[HSE12] Sc₃GeN (Pm-3m): electronic density of states near the Fermi level (within about 0.2 eV) = 0.426 states/eV per atom, G_Hill = 92.31 GPa, modulus of elasticity (Hill average) = 223.2 GPa, second-order elastic constant C11 = 267.1 GPa, second-order elastic constant C12 = 58.24 GPa, second-order elastic constant C44 = 85.01 GPa
[LDA] manganese mercury telluride (MnHgTe₂) (R-3m), noncollinear tetrahedral spin configuration: magnetization M = 0.0 μB/atom
[HSE06] titanium vanadium chromium nitride (TiVCr₂N₄) (Pmm2), at 3 gigapascals (remark: doubtful): calculated energy gap = 0.0 eV
[LDA+U] strontium nickel tantalum oxide (Sr₂NiTaO₆) (Fm-3m): volume per atom = 12 Å3/atom
[MACE-MPA-0 (machine-learned potential)] intermetallic BaZnPb₂ (I4/mmm) (remark: without LO-TO splitting): highest Γ-point phonon frequency = 114 1/cm
[HSE06+D3(BJ)] EuOBr (P4/nmm): maximum spin magnetic moment on a single atom = 5.913 μB
[HSE06] PbBe₃S₃Se (Pmm2): calculated minimum vertical band gap = 1.728 eV
[LDA] intermetallic PuGa (I4/mmm), +0.75% [110] uniaxial strain (remark: doubtful: it relaxed to a cell whose proportions differ from the given one's by over 8%): electronic density of states near the Fermi level (within about 0.2 eV) = 1.926 states/eV per atom, spin polarization P close to the Fermi level = 59.26 %, maximum spin magnetic moment on a single atom = 4.602 μB, E_strained − E_unstrained = 0.365 meV/atom, uniaxial stress (tension positive) = 0.684 GPa
[rev-vdW-DF2] intermetallic ZrHfGa₄ (P6/mmm) (remark: doubtful: it includes the strain energy of another functional's geometry): formation enthalpy = -0.4 eV per atom
[PBEsol] Al₃SbO₇ (R3m): incompressibility = 132 GPa
[PBEsol] Pb₂GeO₄ (P2₁/c): volume per atom = 16 Å3/atom
[MACE-MPA-0+D3(BJ) (machine-learned potential)] Mo₂S₂SeTe (P3m1), -3% (0001) biaxial strain (remark: without LO-TO splitting): highest Γ-point phonon frequency = 439 1/cm
[mTASK] Al₇Sb₅As₂ (R3m): CBM effective mass = 0.26 mₑ
[PBEsol] intermetallic Sc₃PtCu₂ (P4/mmm): incompressibility = 113 GPa
[PBEsol] intermetallic TaNb₃Mo₃Al (R3): calculated energy gap = 0.0 eV
[vdW-DF-C09] Mg₃YLu₂Ir₂Au (Amm2) (remark: doubtful: it includes the strain energy of another functional's geometry): formation enthalpy = -0.7 eV per atom
[WC] cerium cobalt silicide (CeCoSi) (P4/nmm): magnetization M = 0.0 μB/atom
[rev-vdW-DF2] niobium platinum telluride (NbPtTe₄) (P2/m): volume per atom = 27 Å3/atom
[PET-MAD-S 1.6 (machine-learned potential)] Ta4IrZn3 (Pmmm): formation enthalpy = -0.2 eV per atom
[PET-OMat-S (machine-learned potential)] In₅AlN₄P₂ (P3m1): second-order elastic constant C44 = 29.15 GPa, νH = 0.342, Vickers hardness predicted by an empirical model = 4.853 GPa, polycrystalline longitudinal sound velocity = 4.937 km/s, transverse elastic wave velocity in the polycrystal = 2.420 km/s, Debye temperature from elastic wave velocities = 308.0 K
[EAM (force field)] intermetallic Fe₂Ni₃Cu (P4/mmm), -1.5% (110) biaxial strain: volume per atom = 11 Å3/atom
[SG4] cesium yttrium thallium telluride (CsY₂TlTe₄) (P-6m2): second-order elastic constant C33 = 60.33 GPa, second-order elastic constant C44 = 22.46 GPa, νH = 0.261, polycrystalline longitudinal sound velocity = 3.038 km/s, transverse elastic wave velocity in the polycrystal = 1.728 km/s, Debye temperature from elastic wave velocities = 174.6 K
[PBEsol] Mn₂GeSn (P4/mmm) (remark: not the ground state): volume per atom = 14 Å3/atom
[rMS-RPBEl] intermetallic Au₆InSn (Fmmm): electronic density of states near the Fermi level (within about 0.4 eV) = 0.338 states/eV per atom
[PBEsol] Ga₄AlP₂As₃ (Imm2): hole effective mass mh* harmonically averaged over directions = 0.168 mₑ, median of the energy distribution of optical transitions = 4.144 eV
[PET-OMat-S (machine-learned potential)] intermetallic MnPd₁₁ (Immm) (remark: not the ground state; without LO-TO splitting): highest Γ-point phonon frequency = 205 1/cm
[PBEsol] silver iron oxide (AgFeO₂) (P6₃/mmc), magnetic moments in a 90° spiral: magnetization M = 0.0 μB/atom
[GAM] intermetallic Fe₅CoNi (Cm): magnetization M = 2.4 μB/atom
[PBEsol] Pb₅Se₄Te (P3m1): formation enthalpy = -0.4 eV per atom
[PET-MAD-S 1.6 (machine-learned potential)] Lu5CuSe6S2 (R3m): G_Hill = 16.45 GPa, modulus of elasticity (Hill average) = 45.28 GPa, second-order elastic constant C11 = 86.90 GPa, second-order elastic constant C12 = 44.55 GPa, second-order elastic constant C13 = 45.53 GPa, second-order elastic constant C33 = 105.6 GPa
[HSE06+D3(BJ)] Ti₂VS₄Te₂ (P3m1), at the lattice parameters of W₂VS₄Te₂: magnetization M = 0.1 μB/atom
[GW (G0W0 from HSE06)] barium copper titanium sulfide (BaCu₂TiS₄) (I222), at 4.5 gigapascals: calculated minimum vertical band gap = 1.492 eV